Bi4Se7S (space group Cm); rev-vdW-DF2; volume: 27 Å³/atom
1T-HfSe2; optPBE-vdW; volume: 26 Å³/atom